Computed values

1. OsSr2LiN4 (P21/m): hybrid DFT (HSE06) largest magnitude of the magnetisation integrated over one Os-centred atomic sphere 0.29 Bohr magnetons
2. C22H4F10N4O2 (P-1): r2SCAN+rVV10 electric field gradient Vzz at O 13.4 ×10²¹ V/m², electric field gradient asymmetry η at the oxygen nucleus 0.10, magnitude of e²qQ/h at the O site 8.31 MHz, frequency of the uppermost O NQR line 2.49 MHz
3. Sc3Ca2Ge4 (Pnma): DFT (r2SCAN) heat of formation -0.89 eV per atom
4. Sr4BiO7 (P21): DFT (r2SCAN) E_VBM − E_VBM(opposite spin) 0.05 eV, fully spin-polarised energy range at the bottom of the conduction band 1.65 eV
5. MgScSi (I4/mmm): DFT (r2SCAN) plasma energy ħω_p 3.07 eV, root mean square (RMS) electron velocity on the Fermi surface 4.60 ×10⁵ m/s, ρλ 25.0 ×10⁻¹⁶ Ω m², ħω_p,min 1.82 eV, maximum Drude plasma frequency 3.53 eV, ρ0λ along the best axis 19.1 ×10⁻¹⁶ Ω m²
6. NbYCa2O6 (Pc): DFT (r2SCAN) dNN(Nb–O) 1.97 Å, dNN(Y–O) 2.20 Å, dNN(Ca–O) 2.24 Å
7. FeAgRb2Cl6 (Fm-3m): r2SCAN+U+rVV10 3p orbital population per Cl atom (occupied states) 5.6, Cl 3p-band center vs. VBM (occupied states) -2.73 eV
8. NiPdCu3 (P-1): DFT (r2SCAN) average volume of nickel atoms by Bader partitioning 11.4 Å3, average volume of palladium atoms by Bader partitioning 15.2 Å3, average volume of copper atoms by Bader partitioning 11.1 Å3
9. FeMnSrC2 (I-4m2): DFT (r2SCAN) absorption cross section per particle volume (C_abs/V) for a small sphere immersed in water, 400 to 700 nm 19 μm²/μm³, absorption cross section per particle volume (C_abs/V) for a small sphere immersed in water, 700 to 1350 nm 5.7 μm²/μm³
10. Al3Zn9Mo2 (P-3m1): DFT (r2SCAN) ε2^inter(0.5 eV) 38, ε2^inter(0.75 eV) 13, ε2^inter(1 eV) 8.8, ε2^inter(1.25 eV) 10, ε2^inter(1.5 eV) 9.0, ε2^inter(2 eV) 12
11. TiHfSc2As4 (P2/m): DFT (r2SCAN) elastic constant C44 85.1 GPa, elastic constant C55 87.4 GPa, elastic constant C66 67.4 GPa, elastic constant C15 -24.8 GPa, elastic constant C25 28.7 GPa, elastic constant C35 1.8 GPa
12. CuSe3Br (Pmna): r2SCAN shifted to the HSE06 gap calculated onset energy in excess of the band gap Eg 0.45 eV, direct absorption onset at α = 10 μm⁻¹ 2.64 eV, optical absorption coefficient for vertical transitions at a wavelength of 589 nm 0.00 per μm, limiting efficiency of a 0.5-micrometre-thick solar cell based on the direct absorption spectrum 12.5 %